The (101) surface of SrCa2Au3 in P4/mmm (6.9 Å film) was studied in HSE (remark: doubtful), where its workfunction equals 3.06 eV. Within r2SCAN+D3(BJ), a (10-10) slab of Ga2 Mg6 Pt1 in P-62m (film 20.1 angstroms in thickness) is found to have a workfunction of 3.94 eV.